- MgCdZn2O4 (Amm2), Mn substituting for Zn, 1 in 8: DFT (r2SCAN) total magnetization of the cell 5 Bohr magnetons, maximum local spin moment 4.395 Bohr magnetons
- MgPd3O6 (Cmmm), point defect Au_Pd (6-fold site), 1-in-12 replacement: HLE17 total magnetization of the cell 0.967 Bohr magnetons, maximum local spin moment 0.237 Bohr magnetons
- FrRb2Ag3As2 (R-3m), Si substituting for As, 1 in 8: rVV10 total magnetization of the cell 1 Bohr magnetons, maximum local spin moment 0.227 Bohr magnetons
- K6Fe2O5 (Cm), point defect v_O⁰ (site 3 of 3), 26 atoms per supercell: HLE16 total magnetization of the cell 2.012 Bohr magnetons, maximum local spin moment 3.459 Bohr magnetons
- Hf3Sn2S7Se3 (P3m1), point defect P_Se (site 3 of 3), 1-in-9 replacement: B3PW91 (remark: doubtful: the k-mesh, or the interpolation on it, may be too coarse) total magnetization of the cell 0.000 Bohr magnetons, maximum local spin moment 0.000 Bohr magnetons
- ZnWO4 (P2/c), Ti substituting for W, 1 in 4: DFT (PBEsol) (remark: doubtful: the moment doesn't fit the electron count, so bands are partly filled on this k-mesh) total magnetization of the cell 1.892 Bohr magnetons, maximum local spin moment 0.260 Bohr magnetons
- LiYS2 (I4_1/amd), point defect v_Y⁰, 32 atoms per supercell: DFT (PBEsol) (remark: doubtful: the moment doesn't fit the electron count, so bands are partly filled on this k-mesh) total magnetization of the cell 1.214 Bohr magnetons, maximum local spin moment 0.188 Bohr magnetons
- CsRbPtC2 (P3m1), point defect v_Cs⁰, 30 atoms per supercell: r2SCAN+rVV10 total magnetization of the cell 1 Bohr magnetons, maximum local spin moment 0.094 Bohr magnetons
- CaSiF6 (Fm-3m), point defect v_Ca⁰, 32 atoms per supercell: DFT (PBEsol) total magnetization of the cell 2 Bohr magnetons, maximum local spin moment 0.195 Bohr magnetons
- MgCdZn4Te6 (P1), point defect H_i⁰, 36 atoms per supercell: DFT-LDA (remark: doubtful: the moment doesn't fit the electron count, so bands are partly filled on this k-mesh) total magnetization of the cell 0.889 Bohr magnetons, maximum local spin moment 0.313 Bohr magnetons
- In3Ga5P7As (Cm), point defect Ge_Ga (site 2 of 5), 1-in-10 replacement: DFT (PBEsol) (remark: doubtful: it relaxed to a cell whose proportions differ from the given one's by over 8%) total magnetization of the cell 0.220 Bohr magnetons, maximum local spin moment 0.031 Bohr magnetons
- MgTiTa2O8 (C2), point defect v_Ta⁰ (6-fold site), 24 atoms per supercell: DFT (PBEsol) total magnetization of the cell 5 Bohr magnetons, maximum local spin moment 0.976 Bohr magnetons